Computed values

r2SCAN run on amorphous InGaZnO4, O atom (bonded to 2 In and 1 Ga; to 3 In and 1 Ga without the defect; 3.08 Å from the defect) at an O vacancy (charge +2; the missing O was bonded to 3 In and 1 Zn; nearest metals In at 2.1 Å, Zn at 2.2 Å, In at 2.4 Å, In at 2.9 Å and Ga at 3.0 Å) (remark: such values missed their lab check; a learned potential made the glass) finished: ¹⁷O NMR quadrupolar coupling parameter C_Q = 3.96 MHz, electric field gradient asymmetry parameter = 0.65